beta-quartz silicon dioxide, +0.75% biaxial strain parallel to (101̄0)
functional: PBE+D3(BJ)
strain energy per atom: 0.909 meV/atom
mean in-plane stress σ∥ (positive = tensile): 1.545 GPa

magnesia, -2.4% biaxial strain parallel to (111)
functional: DFT (PBE)
strain energy per atom: 14.38 meV/atom
mean in-plane stress σ∥ (positive = tensile): -10.12 GPa

trigonal Co₃Al (No. 164), -3% axial strain along [112̄0] at fixed cross-section
functional: MACE-MPA-0 (machine-learned potential)
strain energy per atom: 9.935 meV/atom
axial stress under uniaxial loading (tensile positive): -9.432 GPa

orthorhombic GeSi₂O₆ (No. 21), +0.5% [001] uniaxial strain
functional: rigid-ion Morse (force field)
strain energy per atom: 0.100 meV/atom
axial stress under uniaxial loading (tensile positive): 0.439 GPa

rhombohedral In₄AlAs₅ (No. 160), [0001], [11̄00] shear strain component = +3%
functional: DFT (r2SCAN)
strain energy per atom: 2.068 meV/atom
σ_shear: 0.802 GPa

beta-SnSe (Cmcm), -2% biaxial strain in the (010) plane
functional: DFT (LDA)
strain energy per atom: 8.546 meV/atom
mean in-plane stress σ∥ (positive = tensile): -2.751 GPa

Ruddlesden–Popper Sr₂FeO₃F, +1% biaxial strain parallel to (001)
functional: MACE-MPA-0 (machine-learned potential)
strain energy per atom: 1.594 meV/atom
mean in-plane stress σ∥ (positive = tensile): 1.720 GPa

monoclinic Hg₄Zn₄S₅Se₃ (No. 8), +3% [100] uniaxial strain
functional: WC
strain energy per atom: 3.188 meV/atom
axial stress under uniaxial loading (tensile positive): 1.500 GPa

orthorhombic La₃NbO₇ (No. 63), +2% biaxial strain parallel to (001)
functional: DFT (PBE)
strain energy per atom: 8.140 meV/atom
mean in-plane stress σ∥ (positive = tensile): 4.311 GPa

monoclinic Ge₂SiN₄ (No. 6), +1% [010] uniaxial strain
functional: PET-OMAD-S+D3(BJ) (machine-learned potential)
strain energy per atom: 1.368 meV/atom
axial stress under uniaxial loading (tensile positive): 3.795 GPa

RuCoCuAl3 (Amm2), +1.2% uniaxial strain along [100]
functional: CHGNet 0.3.0 (machine-learned potential)
strain energy per atom: 0.517 meV/atom
axial stress under uniaxial loading (tensile positive): 1.029 GPa

triclinic Na₂LiNi₃O₆ (No. 2), -4.5% biaxial strain parallel to (010)
functional: PET-OMat-S (machine-learned potential)
strain energy per atom: 27.84 meV/atom
mean in-plane stress σ∥ (positive = tensile): -11.08 GPa

tetragonal RbCaInP₂ (No. 115), +1.2% biaxial strain parallel to (001)
functional: DFT (PBEsol)
strain energy per atom: 1.838 meV/atom
mean in-plane stress σ∥ (positive = tensile): 0.757 GPa

cubic Cu₆FeGeS₈ (No. 216), (001) plane strained biaxially by -2.4%, remaining dimensions unchanged
functional: PET-OMat-S (machine-learned potential)
strain energy per atom: 9.743 meV/atom
mean in-plane stress σ∥ (positive = tensile): -3.873 GPa

monoclinic Zn₃P₂O₈ (No. 15), +0.8% [010] uniaxial strain
functional: DFT (PBE)
strain energy per atom: 0.137 meV/atom
axial stress under uniaxial loading (tensile positive): 0.474 GPa

ferroelectric sodium nitrite, +2% [010] uniaxial strain
functional: PBEsol+D3
strain energy per atom: 0.836 meV/atom
axial stress under uniaxial loading (tensile positive): 1.003 GPa